Task: estimate the r²SCAN+D3(BJ) result for a freestanding sheet of W₂Se₃Te [Pm] (1-layer-thick film).
Answer: E_f -0.34 eV atom⁻¹

Task: estimate the HSE06 result for neutral Mg on the Au site (4-fold site) in Al₄Au₃MgSr₂ [P4̄m2] (30 atoms per supercell, pure elements as reference) (remark: doubtful: it includes the strain energy of another functional's geometry).
Answer: formation energy 1.09 eV

Task: estimate the HSE06 result for a (1 0 0)-oriented surface of Ga₂CaSiN₄ [I4̄2m] (4.9-Å-thick slab).
Answer: average nearest-neighbour interatomic distance 1.883 Å, slab thickness d between the centres of the outermost atoms 4.199 Å and shortest interatomic distance d_min 1.723 Å

Task: estimate the PBEsol result for Cd6TeS4Se [Cm].
Answer: E_f -0.55 eV atom⁻¹

Task: estimate the r²SCAN result for a Co-for-Ni substitution (site 2 of 3) in BiIn₂Ni₈ [P4/mmm] (site fraction 1/32) (remark: doubtful).
Answer: largest local spin magnetic moment μ_spin 1.836 Bohr magnetons

Q: What does HSE06 give for a (0001)-oriented surface of Ga₃Pt₃Sc [R3̄] (11.7-Å-thick slab)?
A: The electron work function is 2.90 eV.

Q: What does optPBE-vdW give for a freestanding sheet of PtSn₄S₅Se₅ [Cm] (2 layers thick) (remark: doubtful)?
A: The IP is 6.15 eV.

Q: What does PBEsol+DMFT give for a (1 0 0)-oriented surface of AlIr₂NbCa [I4̄m2] (6.2-Å-thick slab)?
A: The maximum dynamically screened moment of a d shell in the paramagnetic state is 0.399 Bohr magnetons, the maximum instantaneous local moment of a d shell is 1.796 Bohr magnetons and the m*/m_band is 1.193.

Q: What does SevenNet-l3i5 (machine-learned potential) give for a (1 0 0)-oriented surface of CoRhP [P4/nmm] (3.5-Å-thick slab)?
A: The surface energy γ is 1.70 J m⁻².

Task: estimate the PBEsol result for a (1 0 0)-oriented surface of K₅HBr₄ [I4/mmm] (9.2-Å-thick slab).
Answer: surface energy γ 0.22 J m⁻²

Q: What does r²SCAN give for the neutral Mg vacancy (next to 3 S and 1 Te) in Mg₂STe [R3m] (supercell size: 64 atoms)?
A: The calculated widest band gap in the vicinity of the Fermi level is 2.323 eV and the calculated energy separation between the highest filled and lowest empty states is 0.000 eV.

Q: What does SevenNet-0 (machine-learned potential) give for neutral Nb on the Ir site in AlIrMo₄Nb₂ [Pm] (32 atoms per supercell, pure elements as reference)?
A: The formation energy is 1.01 eV.

Q: What does r²SCAN give for P substituting for N in Zr3InN2 [P63/mmc] (1 in 12)?
A: The density of states N(E) averaged over approximately E_F ± 0.4 eV is 0.441 states/eV per atom.

Task: estimate the mBEEF result for a Hf-for-Nb substitution in Mo₆NbTa [P4/mmm] (site fraction 1/4) (remark: doubtful: it includes the strain energy of another functional's geometry).
Answer: substitutional energy 0.17 eV

Q: What does LDA give for neutral C on the Si site (site 2 of 6) in SnSi₆C [P3m1] (supercell size: 32 atoms) (remark: doubtful: the k-mesh, or the interpolation on it, may be too coarse)?
A: The density of states N(E) averaged over approximately E_F ± 0.4 eV is 0.175 states/eV per atom.

Q: What does HSE06+D3 give for VTe₂H [R3m]?
A: The volume is 18.1 A^3/atom.